Computed values

aurous iodide in #12, ultrathin sheet, 1 layer / rVV10 / mean distance to the nearest neighbour: 2.687 Å / height between the outermost atoms: 4.477 Å / lattice constant a: 5.946 Å / lattice constant b: 6.296 Å
ScHfIr2 in I4/mmm, (100) surface, 4.4 Å film / r2SCAN / mean distance to the nearest neighbour: 2.708 Å / distance between the film's outermost nuclei: 2.516 Å / shortest distance between two atoms: 2.706 Å
WCo₂Al(110) slab in #123, 5.7 Å film / r2SCAN / mean distance to the nearest neighbour: 2.456 Å / distance between the film's outermost nuclei: 4.204 Å / shortest distance between two atoms: 2.402 Å
Pd₄Ag(001) slab in #71, 6.9 Å film / r2SCAN / mean distance to the nearest neighbour: 2.694 Å / distance between the film's outermost nuclei: 5.415 Å / shortest distance between two atoms: 2.690 Å
Ba₂MgS₂I₂(100) slab in #139, 5.0 Å film / HSE06 / mean distance to the nearest neighbour: 2.936 Å / distance between the film's outermost nuclei: 3.938 Å / shortest distance between two atoms: 2.441 Å
RhNi5Cu6 in P2/m, (001) surface, 6.1 Å film / PBEsol / mean distance to the nearest neighbour: 2.439 Å / distance between the film's outermost nuclei: 4.170 Å / shortest distance between two atoms: 2.409 Å
Cd₃Zn₂S₃Se₂(100) slab in #44, 6.0 Å film / HSE06 / mean distance to the nearest neighbour: 2.430 Å / distance between the film's outermost nuclei: 4.640 Å / shortest distance between two atoms: 2.313 Å
In₂AlSb₃(010) slab in #8, 8.6 Å film / PBEsol / mean distance to the nearest neighbour: 2.844 Å / distance between the film's outermost nuclei: 6.155 Å / shortest distance between two atoms: 2.722 Å
silver aluminum diselenide(112̄0) slab in #156, 3.7 Å film / HSE06 / mean distance to the nearest neighbour: 2.457 Å / distance between the film's outermost nuclei: 2.445 Å / shortest distance between two atoms: 2.430 Å
Cs₂Al₂P₂S(010) slab in #12, 9.9 Å film / HSE06 / mean distance to the nearest neighbour: 2.613 Å / distance between the film's outermost nuclei: 9.005 Å / shortest distance between two atoms: 2.237 Å
CdAlCl4 in P-1, sheet, 2 layers / HSE06+D3 / mean distance to the nearest neighbour: 2.222 Å / height between the outermost atoms: 15.15 Å / mean spacing of the layers: 9.205 Å
CoAu₃Cu₂Sn₆(100) slab in #12, 13.0 Å film / r2SCAN / mean distance to the nearest neighbour: 2.641 Å / distance between the film's outermost nuclei: 11.75 Å / shortest distance between two atoms: 2.542 Å